[GGA-PBEsol] ScLiK2Br6 (I4/m, tetragonal): heat of formation = -1.85 eV atom⁻¹